DFT results

formula	symmetry	case	functional	remark	result
Pt₂B	P6₃/mmc	-	OFR2	-	density of states N(E) averaged over approximately E_F ± 0.2 eV 0.568 states/eV per atom
LaZrCo₂Pb₂	P3̄m1	-	vdW-DF-cx	-	density of states N(E) averaged over approximately E_F ± 0.2 eV 0.638 states/eV per atom
Nb₃IrRu₂	P4/mmm	-	HSE	-	density of states N(E) averaged over approximately E_F ± 0.2 eV 0.576 states/eV per atom; arithmetic mean of the Voigt and Reuss shear moduli 88.16 GPa; modulus of elasticity (Hill average) 237.9 GPa; elastic constant C11 419.6 GPa; elastic constant C12 173.2 GPa; elastic constant C13 188.0 GPa
BaSrMg4	Imm2	-	r²SCAN	-	density of states N(E) averaged over approximately E_F ± 0.2 eV 0.801 states/eV per atom; ħω_p (directional average) 3.206 eV; direction-averaged ρλ 22.68 10⁻¹⁶ Ω m²
BaSrGa2Si2	P4mm	-	HISS	-	density of states N(E) averaged over approximately E_F ± 0.2 eV 0.302 states/eV per atom
MoPt₂	Fd3̄m	-	r²SCAN-L	doubtful	density of states N(E) averaged over approximately E_F ± 0.2 eV 0.533 states/eV per atom
Mg₂CoSn	P6₃/mmc	under uniaxial strain of -1% in the [112̄0] direction	r²SCAN+rVV10	-	density of states N(E) averaged over approximately E_F ± 0.2 eV 0.538 states/eV per atom; strain-induced change in total energy 0.668 meV atom⁻¹; stress along the uniaxial loading direction (positive for tension) -1.296 GPa
Hf₂Zr₃Zn	P4/mmm	-	rVV10	-	density of states N(E) averaged over approximately E_F ± 0.2 eV 1.319 states/eV per atom